{"formula": "Y2In5Ge", "sg": "Pmmm", "xc": "DFT (r2SCAN)", "interband ε2 (0.5 eV)": 117, "interband ε2 (0.75 eV)": 62, "interband ε2 (1 eV)": 39, "interband ε2 (1.25 eV)": 36, "interband ε2 (1.5 eV)": 31, "interband ε2 (2 eV)": 26}
{"formula": "Ca₃Ge₃Si", "sg": "C2/m", "xc": "DFT (r2SCAN)", "interband ε2 (0.5 eV)": 29, "interband ε2 (0.75 eV)": 27, "interband ε2 (1 eV)": 23, "interband ε2 (1.25 eV)": 21, "interband ε2 (1.5 eV)": 16, "interband ε2 (2 eV)": 12}
{"formula": "Sr2Ru2Ge2C", "sg": "C2/m", "xc": "DFT (r2SCAN)", "interband ε2 (0.5 eV)": 18, "interband ε2 (0.75 eV)": 16, "interband ε2 (1 eV)": 15, "interband ε2 (1.25 eV)": 17, "interband ε2 (1.5 eV)": 13, "interband ε2 (2 eV)": 13}
{"formula": "AsLaPt", "sg": "P6₃/mmc", "xc": "DFT (r2SCAN)", "interband ε2 (3 eV)": 12, "interband ε2 (5 eV)": 7.1}
{"formula": "Ca₂Co₁₂P₇", "sg": "P6̄", "xc": "DFT (r2SCAN)", "interband ε2 (3 eV)": 13, "interband ε2 (5 eV)": 7.4}
{"formula": "Al₅NbRu₆", "sg": "Cmmm", "xc": "DFT (r2SCAN)", "interband ε2 (3 eV)": 20, "interband ε2 (5 eV)": 8.9}
{"formula": "Zn₂Zr₃", "sg": "C2/m", "xc": "DFT (r2SCAN)", "interband ε2 (3 eV)": 17, "interband ε2 (5 eV)": 7.0}
{"formula": "AlSb₃V₂", "sg": "P4̄m2", "xc": "DFT (r2SCAN)", "interband ε2 (0.5 eV)": 23, "interband ε2 (0.75 eV)": 21, "interband ε2 (1 eV)": 19, "interband ε2 (1.25 eV)": 24, "interband ε2 (1.5 eV)": 22, "interband ε2 (2 eV)": 24}
{"formula": "Cu₂Ga₂In", "sg": "P6₃/mmc", "xc": "DFT (r2SCAN)", "interband ε2 (3 eV)": 8.1, "interband ε2 (5 eV)": 5.1}
{"formula": "Al₆Ga₂Sc", "sg": "C2/m", "xc": "DFT (r2SCAN)", "interband ε2 (3 eV)": 16, "interband ε2 (5 eV)": 3.9}
{"formula": "Ru₄SiV₃", "sg": "R3̄m", "xc": "DFT (r2SCAN)", "interband ε2 (0.5 eV)": 53, "interband ε2 (0.75 eV)": 35, "interband ε2 (1 eV)": 30, "interband ε2 (1.25 eV)": 29, "interband ε2 (1.5 eV)": 40, "interband ε2 (2 eV)": 43}
{"formula": "Am₂CeN₃", "sg": "Immm", "xc": "DFT (r2SCAN)", "interband ε2 (3 eV)": 7.7, "interband ε2 (5 eV)": 4.0}
{"formula": "PtRhSn₂Sr", "sg": "P4/nmm", "xc": "DFT (r2SCAN)", "interband ε2 (3 eV)": 6.0, "interband ε2 (5 eV)": 6.4}
{"formula": "Cr₃IrN", "sg": "Pm3̄m", "xc": "DFT (r2SCAN)", "interband ε2 (3 eV)": 20, "interband ε2 (5 eV)": 8.3}
{"formula": "AuCa₂MgN", "sg": "P4/mmm", "xc": "DFT (r2SCAN)", "interband ε2 (0.5 eV)": 36, "interband ε2 (0.75 eV)": 30, "interband ε2 (1 eV)": 13, "interband ε2 (1.25 eV)": 6.1, "interband ε2 (1.5 eV)": 3.6, "interband ε2 (2 eV)": 2.2}
{"formula": "Ni5SnB", "sg": "P4/mmm", "xc": "DFT (r2SCAN)", "interband ε2 (3 eV)": 9.7, "interband ε2 (5 eV)": 7.1}
{"formula": "IrYZn", "sg": "Cmcm", "xc": "DFT (r2SCAN)", "interband ε2 (0.5 eV)": 78, "interband ε2 (0.75 eV)": 43, "interband ε2 (1 eV)": 28, "interband ε2 (1.25 eV)": 20, "interband ε2 (1.5 eV)": 17, "interband ε2 (2 eV)": 14}
{"formula": "Fe₃Rh₄Si", "sg": "I4/mmm", "xc": "DFT (r2SCAN)", "interband ε2 (0.5 eV)": 48, "interband ε2 (0.75 eV)": 30, "interband ε2 (1 eV)": 25, "interband ε2 (1.25 eV)": 25, "interband ε2 (1.5 eV)": 23, "interband ε2 (2 eV)": 25}
{"formula": "CuNi₃Si₆", "sg": "R3̄m", "xc": "DFT (r2SCAN)", "interband ε2 (3 eV)": 16, "interband ε2 (5 eV)": 10}
{"formula": "Au₂Pd₅Y", "sg": "I4/mmm", "xc": "DFT (r2SCAN)", "interband ε2 (3 eV)": 13, "interband ε2 (5 eV)": 7.1}
{"formula": "Co₂FeTi", "sg": "P4/mmm", "xc": "DFT (r2SCAN)", "interband ε2 (0.5 eV)": 31, "interband ε2 (0.75 eV)": 34, "interband ε2 (1 eV)": 20, "interband ε2 (1.25 eV)": 18, "interband ε2 (1.5 eV)": 20, "interband ε2 (2 eV)": 28}
{"formula": "AlSe₈Ta₄", "sg": "F4̄3m", "xc": "DFT (r2SCAN)", "interband ε2 (3 eV)": 5.4, "interband ε2 (5 eV)": 8.8}
{"formula": "MgPd₆Zn₅", "sg": "Cmmm", "xc": "DFT (r2SCAN)", "interband ε2 (0.5 eV)": 23, "interband ε2 (0.75 eV)": 17, "interband ε2 (1 eV)": 15, "interband ε2 (1.25 eV)": 13, "interband ε2 (1.5 eV)": 11, "interband ε2 (2 eV)": 9.8}
{"formula": "TiAu2Zn", "sg": "Fm-3m", "xc": "DFT (r2SCAN)", "interband ε2 (3 eV)": 15, "interband ε2 (5 eV)": 13}
{"formula": "AsLuSe", "sg": "Pnma", "xc": "DFT (r2SCAN)", "interband ε2 (0.5 eV)": 27, "interband ε2 (0.75 eV)": 29, "interband ε2 (1 eV)": 20, "interband ε2 (1.25 eV)": 27, "interband ε2 (1.5 eV)": 22, "interband ε2 (2 eV)": 13}
{"formula": "ordered SrSn₀.₅Ge₀.₅", "sg": "P2₁/m", "xc": "DFT (r2SCAN)", "interband ε2 (0.5 eV)": 7.6, "interband ε2 (0.75 eV)": 9.7, "interband ε2 (1 eV)": 5.5, "interband ε2 (1.25 eV)": 3.5, "interband ε2 (1.5 eV)": 5.1, "interband ε2 (2 eV)": 13}
{"formula": "Ag₃AuSc₄", "sg": "P4/mmm", "xc": "DFT (r2SCAN)", "interband ε2 (0.5 eV)": 70, "interband ε2 (0.75 eV)": 19, "interband ε2 (1 eV)": 7.9, "interband ε2 (1.25 eV)": 6.7, "interband ε2 (1.5 eV)": 7.1, "interband ε2 (2 eV)": 5.4}
{"formula": "As₂BiZr₅", "sg": "I4/mcm", "xc": "DFT (r2SCAN)", "interband ε2 (0.5 eV)": 66, "interband ε2 (0.75 eV)": 48, "interband ε2 (1 eV)": 41, "interband ε2 (1.25 eV)": 30, "interband ε2 (1.5 eV)": 24, "interband ε2 (2 eV)": 16}
{"formula": "La4As3F", "sg": "Cmmm", "xc": "r2SCAN+rVV10", "interband ε2 (0.5 eV)": 31, "interband ε2 (0.75 eV)": 11, "interband ε2 (1 eV)": 4.2, "interband ε2 (1.25 eV)": 2.2, "interband ε2 (1.5 eV)": 2.0, "interband ε2 (2 eV)": 4.0}
{"formula": "ordered Hf₀.₂₅Zr₀.₇₅Zn", "sg": "P4/mmm", "xc": "DFT (r2SCAN)", "interband ε2 (3 eV)": 15, "interband ε2 (5 eV)": 6.4}
{"formula": "Ni₂Si₂Tm", "sg": "I4/mmm", "xc": "DFT (r2SCAN)", "interband ε2 (3 eV)": 9.9, "interband ε2 (5 eV)": 7.8}
{"formula": "CrGaNiRu", "sg": "F4̄3m", "xc": "DFT (r2SCAN)", "interband ε2 (0.5 eV)": 47, "interband ε2 (0.75 eV)": 26, "interband ε2 (1 eV)": 34, "interband ε2 (1.25 eV)": 37, "interband ε2 (1.5 eV)": 31, "interband ε2 (2 eV)": 24}